{"compound": "PdCuSi2Ge2", "space_group": "R3m", "system": "Sb substituting for Si (10-fold site), 1 in 8", "method": "DFT-LDA", "remark": "doubtful: it includes the strain energy of another functional's geometry", "ΔE_sub [eV]": 0.39}
{"compound": "(110)-oriented B1 LiCl surface", "system": "10.7 Å thick", "method": "r2SCAN meta-GGA", "conduction band minimum below the vacuum level [eV]": 1.09}
{"compound": "SnGeO4", "space_group": "I-4m2", "system": "(100) surface, 5.9 Å film", "method": "DFT (PBE)", "E_vac − E_VBM [eV]": 6.43}
{"compound": "AlAs", "system": "neutral aluminum monovacancy, cell size N_atoms = 32", "method": "DFT (PBE)", "remark": "doubtful: the moment doesn't fit the electron count, so bands are partly filled on this k-mesh", "net magnetic moment of the simulation cell (spin only) [Bohr magnetons]": 1.888, "maximum local spin moment [Bohr magnetons]": 0.163}
{"compound": "monoclinic MoReS₄", "space_group": "Pm", "system": "atomically thin sheet, layer count 2", "method": "r²SCAN+rVV10", "remark": "doubtful: the k-mesh, or the interpolation on it, may be too coarse", "DOS near EF (about ±0.2 eV) [states/eV per atom]": 0.464}
{"compound": "(110)-oriented Si surface", "system": "slab thickness 9.6 Å, H-passivated", "method": "DFT-LDA", "E_vac − E_VBM [eV]": 4.81}
{"compound": "wurtzite ZnS", "space_group": "P63mc", "system": "neutral S vacancy, 36-atom cell", "method": "HSE06@PBE", "calculated largest gap near EF [eV]": 2.733, "calculated energy of the lowest unoccupied state relative to the highest occupied state [eV]": 2.733, "lab value": "undoped ZnS (2H, P63mc): band gap = 3.91 eV (2 K, gap at Gamma)"}
{"compound": "MgTiO₃", "system": "chlorine-on-oxygen substitution in a sheet, sublattice concentration 1/18", "method": "WC", "remark": "doubtful", "conduction band minimum below the vacuum level [eV]": 2.18}
{"compound": "(010)-oriented monoclinic Sc₃AlN₄ surface", "space_group": "P2₁/m", "system": "6.2 Å thick", "method": "DFT (PBEsol)", "mean distance to the closest neighbouring atom [Å]": 1.992, "film thickness measured between the outermost atomic centers [Å]": 4.674, "minimum interatomic distance [Å]": 1.883}
{"compound": "monoclinic Sn₂Mo₂Se₇S", "space_group": "Pm", "method": "PBE+D3(BJ)", "mean separation ⟨d⟩ between selenium and its 3 closest neighbors [Å]": 2.631, "mean separation ⟨d⟩ between sulfur and its 3 closest neighbors [Å]": 2.552}
{"compound": "orthorhombic Zr₂TiSnN₄Cl₄", "space_group": "Fmm2", "method": "PBE+D3(BJ)", "electron effective mass [m0]": 0.67}
{"compound": "(001)-oriented Cu2Sb-type MnAlGe surface", "system": "17.5 Å thick", "method": "PW91", "net spin moment [μ_B/atom]": 0.68}
{"compound": "(11-20)-oriented rhombohedral Hg₅SSe₂Te₂ surface", "space_group": "R3m", "system": "8.8 Å thick", "method": "DFT (PBE)", "conduction band minimum below the vacuum level [eV]": 4.27}
{"compound": "trigonal Nb₂C", "space_group": "P-3m1", "method": "DFT (PBE)", "mean atomic volume [A^3/atom]": 14.2}
{"compound": "1T-TiSe₂", "system": "zirconium-on-titanium substitution, sublattice concentration 1/9", "method": "r²SCAN+D3(BJ)", "DOS near EF (about ±0.4 eV) [states/eV per atom]": 0.264}
{"compound": "HfTaNbC3", "space_group": "Imm2", "system": "neutral C vacancy (site 3 of 3), 30-atom cell", "method": "DFT (PBEsol)", "average nearest-neighbor outward relaxation at the defect site [Å]": 0.092, "maximum host-atom displacement [Å]": 0.130}
{"compound": "rock-salt ScS", "space_group": "Fm-3m", "system": "(110) surface, 3.6 Å film", "method": "optB86b-vdW", "remark": "doubtful: it includes the strain energy of another functional's geometry", "surface energy σ [J/m2]": 1.26}
{"compound": "monoclinic Ta₂WPtSi₄", "space_group": "Pm", "method": "AM05", "remark": "doubtful: it includes the strain energy of another functional's geometry", "formation energy per atom [eV/atom]": -0.31}
{"compound": "B3P2N", "space_group": "Cmc21", "method": "DFT (PBEsol)", "density [g/cc]": 3.179, "mean distance to the closest neighbouring atom [Å]": 1.708, "cell length a [Å]": 8.963, "unit-cell edge length b [Å]": 5.146, "length of lattice vector c [Å]": 4.911, "mean separation ⟨d⟩ between nitrogen and its 4 closest neighbors [Å]": 1.611}
{"compound": "trigonal Te", "space_group": "P3121", "system": "(10-11) surface, 11.6 Å film", "method": "HSE06 hybrid DFT", "work function Φ [eV]": 5.30, "lab value": "Te (P3121): work function = 4.8 eV (photoelectric)"}
{"compound": "(010)-oriented orthorhombic HfSnO₄ surface", "space_group": "Cmmm", "system": "6.8 Å thick", "method": "DFT (PBE)", "remark": "doubtful: it includes the strain energy of another functional's geometry", "surface energy σ [J/m2]": 0.93}
{"compound": "trigonal In₄TeSeS₂", "space_group": "P3m1", "system": "antimony-on-sulfur substitution (site 2 of 2), sublattice concentration 1/8", "method": "DFT-LDA", "calculated energy of the lowest unoccupied state relative to the highest occupied state [eV]": 0.000}
{"compound": "tetragonal WGeSi", "space_group": "I4mm", "method": "PET-OMat-S (machine-learned potential)", "formation energy per atom [eV/atom]": -0.10}
{"compound": "Li4AgCuSb2", "space_group": "R3m", "system": "(11-20) surface, 11.5 Å film", "method": "PBE0+D3(BJ)-ATM", "E_vac − E_VBM [eV]": 4.11}